DFT results

Within HSE06+SOC, electrons in Ba10(PO4)6S [P-3] is found to have a Seebeck coefficient at 600 K (doping 1e+18 per cm³) of -621 μV/K, a Seebeck coefficient at 600 K (doping 1e+19 per cm³) of -423 μV/K, a Seebeck coefficient at 600 K (doping 1e+20 per cm³) of -231 μV/K and a Seebeck coefficient at 600 K (doping 1e+21 per cm³) of -55 μV/K. Electrons in Rb2TiBr6 [Fm-3m] was studied in HSE06+SOC, where its Seebeck coefficient at 600 K (doping 1e+18 per cm³) equals -793 μV/K, its Seebeck coefficient at 600 K (doping 1e+19 per cm³) equals -595 μV/K, its Seebeck coefficient at 600 K (doping 1e+20 per cm³) equals -396 μV/K and its Seebeck coefficient at 600 K (doping 1e+21 per cm³) equals -199 μV/K. Positive charge carriers (holes) in SD-Li₂NO₂P was studied in HSE06+SOC (remark: The holes are so heavy that they may hop rather than move in bands, which the calculation assumes), where its Seebeck coefficient at 600 K (doping 1e+18 per cm³) equals 893 μV/K, its Seebeck coefficient at 600 K (doping 1e+19 per cm³) equals 695 μV/K, its Seebeck coefficient at 600 K (doping 1e+20 per cm³) equals 496 μV/K and its Seebeck coefficient at 600 K (doping 1e+21 per cm³) equals 298 μV/K. Positive charge carriers (holes) in Bi₄La₂O₉ [C2, No. 5] was studied in r2SCAN+SOC, where its Seebeck coefficient at 600 K (doping 1e+18 per cm³) equals 696 μV/K, its Seebeck coefficient at 600 K (doping 1e+19 per cm³) equals 497 μV/K, its Seebeck coefficient at 600 K (doping 1e+20 per cm³) equals 299 μV/K and its Seebeck coefficient at 600 K (doping 1e+21 per cm³) equals 94 μV/K. Positive charge carriers (holes) in SbSiTe₃ [R3̄, No. 148] was studied in r2SCAN+SOC (remark: The undoped crystal's own electrons and holes change the coefficient by 10 μV/K or more up to 10¹⁸ per cm³ at 600 K and up to 10¹⁹ at 900 K, and the second set's often at heavier doping and lower temperature too. Those values hang on the gap, and on giving electrons and holes the same relaxation time. r2SCAN usually makes a gap too narrow. HSE06 gives these bands a gap of 0.66 eV), where its Seebeck coefficient at 600 K (doping 1e+18 per cm³) equals 512 μV/K, its Seebeck coefficient at 600 K (doping 1e+19 per cm³) equals 375 μV/K, its Seebeck coefficient at 600 K (doping 1e+20 per cm³) equals 192 μV/K and its Seebeck coefficient at 600 K (doping 1e+21 per cm³) equals 62 μV/K. Within HSE06+SOC, conduction electrons in alpha-Na₂S₂ is found to have a Seebeck coefficient at 600 K (doping 1e+18 per cm³) of -616 μV/K, a Seebeck coefficient at 600 K (doping 1e+19 per cm³) of -419 μV/K, a Seebeck coefficient at 600 K (doping 1e+20 per cm³) of -238 μV/K and a Seebeck coefficient at 600 K (doping 1e+21 per cm³) of -114 μV/K. Positive charge carriers (holes) in cubic BaBiO₃ [Fm3̄m, No. 225] was studied in r2SCAN+SOC (remark: The undoped crystal's own electrons and holes change the coefficient by 10 μV/K or more up to 10²⁰ per cm³ at 300 K, up to 10²¹ at 600 K and up to 10²¹ at 900 K, and the second set's often at heavier doping and lower temperature too. Those values, of which some even have their sign reversed, hang on the overlap, and on giving electrons and holes the same relaxation time. r2SCAN can close a real gap. HSE06 gives these bands a gap of 0.26 eV), where its Seebeck coefficient at 600 K (doping 1e+18 per cm³) equals 2 μV/K, its Seebeck coefficient at 600 K (doping 1e+19 per cm³) equals 6 μV/K, its Seebeck coefficient at 600 K (doping 1e+20 per cm³) equals 42 μV/K and its Seebeck coefficient at 600 K (doping 1e+21 per cm³) equals 87 μV/K. Electrons in M'-LuTaO4 [P2/c] was studied in HSE06+SOC, where its Seebeck coefficient at 600 K (doping 1e+18 per cm³) equals -744 μV/K, its Seebeck coefficient at 600 K (doping 1e+19 per cm³) equals -546 μV/K, its Seebeck coefficient at 600 K (doping 1e+20 per cm³) equals -349 μV/K and its Seebeck coefficient at 600 K (doping 1e+21 per cm³) equals -164 μV/K. Positive charge carriers (holes) in ordered Ga₀.₇₅Al₀.₂₅P [P4̄3m, No. 215] was studied in r2SCAN+SOC, where its Seebeck coefficient at 600 K (doping 1e+18 per cm³) equals 642 μV/K, its Seebeck coefficient at 600 K (doping 1e+19 per cm³) equals 444 μV/K, its Seebeck coefficient at 600 K (doping 1e+20 per cm³) equals 252 μV/K and its Seebeck coefficient at 600 K (doping 1e+21 per cm³) equals 91 μV/K. Conduction electrons in FPtS₄ [P1̄, No. 2] was studied in r2SCAN+SOC, where its Seebeck coefficient at 600 K (doping 1e+18 per cm³) equals -718 μV/K, its Seebeck coefficient at 600 K (doping 1e+19 per cm³) equals -520 μV/K, its Seebeck coefficient at 600 K (doping 1e+20 per cm³) equals -324 μV/K and its Seebeck coefficient at 600 K (doping 1e+21 per cm³) equals -147 μV/K. Conduction electrons in NdO₄V [I4₁/amd, No. 141] was studied in r2SCAN+SOC, where its Seebeck coefficient at 600 K (doping 1e+18 per cm³) equals -599 μV/K, its Seebeck coefficient at 600 K (doping 1e+19 per cm³) equals -402 μV/K, its Seebeck coefficient at 600 K (doping 1e+20 per cm³) equals -212 μV/K and its Seebeck coefficient at 600 K (doping 1e+21 per cm³) equals -69 μV/K. Within HSE06+SOC, positive charge carriers (holes) in CdO₄S [Cmcm, No. 63] is found to have a Seebeck coefficient at 600 K (doping 1e+18 per cm³) of 721 μV/K, a Seebeck coefficient at 600 K (doping 1e+19 per cm³) of 523 μV/K, a Seebeck coefficient at 600 K (doping 1e+20 per cm³) of 331 μV/K and a Seebeck coefficient at 600 K (doping 1e+21 per cm³) of 164 μV/K. Positive charge carriers (holes) in S₃Sc₂ [C2/m, No. 12] was studied in r2SCAN+SOC, where its Seebeck coefficient at 600 K (doping 1e+18 per cm³) equals 618 μV/K, its Seebeck coefficient at 600 K (doping 1e+19 per cm³) equals 421 μV/K, its Seebeck coefficient at 600 K (doping 1e+20 per cm³) equals 236 μV/K and its Seebeck coefficient at 600 K (doping 1e+21 per cm³) equals 96 μV/K. Positive charge carriers (holes) in LaS₆Y₃ [P2₁/m, No. 11] was studied in r2SCAN+SOC, where its Seebeck coefficient at 600 K (doping 1e+18 per cm³) equals 554 μV/K, its Seebeck coefficient at 600 K (doping 1e+19 per cm³) equals 357 μV/K, its Seebeck coefficient at 600 K (doping 1e+20 per cm³) equals 168 μV/K and its Seebeck coefficient at 600 K (doping 1e+21 per cm³) equals 23 μV/K. Within r2SCAN+SOC, positive charge carriers (holes) in CuC₄ONH₇Cl [C2/m, No. 12] (remark: The holes are so heavy that they may hop rather than move in bands, which the calculation assumes) is found to have a Seebeck coefficient at 600 K (doping 1e+18 per cm³) of 774 μV/K, a Seebeck coefficient at 600 K (doping 1e+19 per cm³) of 576 μV/K, a Seebeck coefficient at 600 K (doping 1e+20 per cm³) of 377 μV/K and a Seebeck coefficient at 600 K (doping 1e+21 per cm³) of 168 μV/K. Within HSE06+SOC, electrons in CsZn2(BO3)Cl2 [R32] is found to have a Seebeck coefficient at 600 K (doping 1e+18 per cm³) of -488 μV/K, a Seebeck coefficient at 600 K (doping 1e+19 per cm³) of -293 μV/K and a Seebeck coefficient at 600 K (doping 1e+20 per cm³) of -120 μV/K.